First-principles data

With HSE, we obtain for the (11-1) surface of CuAlTeS in Cc (ending in S over Al, from the bulk band edges) an ionization potential of 5.7 eV. Calculations on interstitial H in Li2(OH)I in Pnma (in the growth that favours it most) with r2SCAN with HSE06 band edges yield a formation energy (charge +1, Fermi level at VBM) of -0.97 eV, a formation energy (charge 0, Fermi level at VBM) of 2.88 eV and a formation energy (charge -1, Fermi level at VBM) of 5.63 eV. With HSE, we obtain for a Sm dopant on a Cd site in ordered Cd0.8Zn0.2Te in R3m, #160 (3a site at (0, 0, 0)) (remark: 4f levels left out) a (+/0) donor level above the valence band of 1.56 eV and a (+/0) donor level below the conduction band of 0.01 eV. With HSE, we obtain for a P vacancy in Al2InP3 in Cc, #9 (4a site at (0.14, 0.09, 0.39)) (remark: further charges may be stable) a (3+/+) transition level above the valence band of 0.23 eV, a (3+/+) transition level below the conduction band of 2.09 eV, a (+/−) transition level above the valence band of 1.47 eV and a (+/−) transition level below the conduction band of 0.85 eV. Calculations on the (1 1 0) Ca2O4Pd surface in Pbam, #55 (outermost layer Ca, subsurface O and O, from the bulk band edges) with HSE yield an ionization potential of 4.5 eV. Calculations on an Al dopant on a Sn site in K2NiF4-type strontium orthostannate in I4/mmm, #139 with r2SCAN with HSE06 band edges (remark: further charges may be stable) yield a number of unpaired electrons (q = 0) of 1 and a number of unpaired electrons (q = -1) of 0.00. With r2SCAN on a learned potential's paths, we obtain for Ca diffusion via vacancies in Ca2Hf7O16 in R-3, #148 (ion charge: 2, path: the easiest) a migration barrier of 1.29 eV. With r²SCAN, we obtain for a randomly mixed alloy of La3Ni3RhGe4 in Immm, #71 an average Ni–Ge nearest-neighbor distance of 2.40 angstrom and an average Rh–Ge nearest-neighbor distance of 2.50 angstrom. Calculations on the (0 0 1) Ba5O11Ru2 surface in C2/c, #15 (outermost layer half a layer of O, subsurface Ba and O) with r²SCAN yield a specific surface energy of 0.7 J m⁻². Calculations on the (0 0 1) CoIn3 surface in P4_2/mnm, #136 (outermost layer In, subsurface CoIn) with r²SCAN yield a specific surface energy of 1.0 J m⁻². With HSE, we obtain for the (10-10) surface of LaPO4 in P6222 (ending in 2 O over LaP, from the bulk band edges) an electron affinity (EA) of 1.3 eV. Calculations on the (0 0 1) LaRuSi2 surface in P2_1/m, #11 (outermost layer Si, subsurface La) with r²SCAN yield an isotropic part of the surface stress tensor (positive for tension) of -0.1 N/m. With HSE, we obtain for the C-vacancy pair (C_B–V_N) in cubic boron nitride (remark: C_B–v_N can rearrange into a lower defect; at or just beyond a band edge in HSE06) a (3+/2+) triple donor level above the valence band of -0.12 eV and a (3+/2+) triple donor level below the conduction band of 5.91 eV. Calculations on an excess electron self-trapped as a small polaron in BiRhS in P2_13, #198 with r²SCAN (remark: no self-trapped carrier was found) yield a trapping energy of 0.00 eV. Calculations on the (3 1 0) Ba4NaO12Sb3 surface in Im-3m, #229 (outermost layer 2 O (out of 3 O), subsurface Ba2Sb2O2) with r²SCAN yield a workfunction of 5.0 eV. With r2SCAN with HSE06 band edges, we obtain for B on Si's site in moganite (SiO2) in C2/c (site 8f at 0.17 0.25 0.15, in the growth that favours it most) (remark: further charges may be stable) a formation energy (charge 0, Fermi level at VBM) of 1.68 eV and a formation energy (charge -1, Fermi level at VBM) of 4.60 eV. With r²SCAN, we obtain for the (0001) AlIrTh surface in P-62m, #189 (outermost layer Th3Ir, subsurface Ir2Al3) a workfunction of 3.4 eV. With r²SCAN, we obtain for the (001) surface of Ni3PtSi4 in P21/m (ending in Si over Ni) an isotropic part of the surface stress tensor (positive for tension) of 1.2 N/m. Calculations on the (01-12) BiIn5 surface in R32, #155 (outermost layer In, subsurface In and In and, on the other side, outermost layer InBi, subsurface In) with r²SCAN yield a γ_avg of 0.29 J m⁻² and a mean direction-averaged surface stress (tensile positive) of 0.4 N/m. Calculations on an O vacancy in Nb2O14S3 in Pna2_1, #33 (4a site at (0.12, 0.65, 0.23)) with r2SCAN with HSE06 band edges yield a no-phonon line energy for hole trapping by the defect in charge state +1 of 2.59 eV, a reorganisation energy λ for hole capture by a centre of charge +1 of 1.08 eV, an avg. phonon energy (h⁺ capture at q = +1) of 106 meV, a lower bound on the Huang–Rhys factor S for hole capture in charge state +1 of 10.2, a classical barrier for nonradiative hole capture in charge state +1 of 0.53 eV and a vertical emission energy for radiative hole capture by the +1 state of 1.51 eV. Calculations on As vacancy in AgPbAsS3 in P21/c with r2SCAN with HSE06 band edges yield a zero-phonon line (ZPL) for electron capture at q = 0 of 1.16 eV, a Franck–Condon shift for electron capture at charge 0 of 0.36 eV, an average phonon energy for electron capture in charge state 0 of 22 meV, a lower-bound Huang-Rhys factor for capture of an electron by the defect with charge 0 of 16.3, a classical nonradiative multiphonon (NMP) barrier for electron capture in charge state 0 of 0.45 eV and an emission maximum assuming radiative electron capture by a center of charge 0 of 0.80 eV. With r2SCAN with HSE06 band edges, we obtain for O on S's site in Zn3P2S8 in P-4n2 (site 8i at 0.03 0.24 0.37, in the growth that favours it most) (remark: further charges may be stable) a formation energy (charge 0, Fermi level at VBM) of 0.39 eV. With r²SCAN, we obtain for the (0 0 1) C3Hf2Ti2 surface in C2/m, #12 (outermost layer Ti, subsurface C) a specific surface energy of 2.3 J m⁻². With r²SCAN, we obtain for a randomly mixed alloy of ZnxNi1−xO (x = 0.938) in P6_3mc, #186 an average Zn–O nearest-neighbor distance of 1.97 angstrom and an average Ni–O nearest-neighbor distance of 1.97 angstrom. With r2SCAN+rVV10 with HSE06 band edges, we obtain for arsenic dioxide (AsO2) in Pnma, #62 a depth of the n-type pinning level below EC of 1.83 eV. With r²SCAN, we obtain for the (1 0 0) HfMgN2 surface in I4_1/amd, #141 (outermost layer HfMgN2, subsurface HfMgN2) a specific surface energy of 1.4 J m⁻². With r2SCAN+rVV10 with HSE06 band edges, we obtain for a Ho dopant on a Bi site in BiCuS2 in Pnma, #62 (at the allowed chemical potentials that minimize its formation energy) a formation energy for EF in the middle of the band gap of 0.93 eV. With r2SCAN+U, we obtain for the (1 0 0) Ge2MoO6 surface in C2/c, #15 (outermost layer half a layer of O, subsurface Ge, half a layer of O and O) a specific surface energy of 0.8 J m⁻². With HSE, we obtain for the Li-S pair (Li_Zn–S_O) in wurtzite zinc oxide (remark: Li_Zn–S_O(+5) can rearrange into a lower defect; Li_Zn–S_O(+5) may not be converged; Li_Zn–S_O(+3) has rearranged away from the named sites; Li_Zn–S_O(+3) may not be converged) a (5+/3+) transition level above the valence band of 0.26 eV and a (5+/3+) transition level below the conduction band of 2.27 eV. With r2SCAN+rVV10 with HSE06 band edges, we obtain for a Hg vacancy in BeHg4Se5 in I-4, #82 (remark: further charges may be stable) a (2+/0) transition level above the valence band of 0.07 eV, a (2+/0) transition level below the conduction band of 0.55 eV, a (0/2−) transition level above the valence band of 0.30 eV and a (0/2−) transition level below the conduction band of 0.32 eV. With HSE, we obtain for the vacancy-H pair (V_Si–H_i) in diamond cubic silicon (remark: another spin is within 0.1 eV) a total magnetisation (charge state -1) of 2 Bohr magnetons. Calculations on the (11-1) surface of C4H8Cl2NpO3 in C2/c (ending in Cl (out of HCl) over H, H (out of HCl) and H, from the bulk band edges) with HSE yield an ionization potential of 8.5 eV.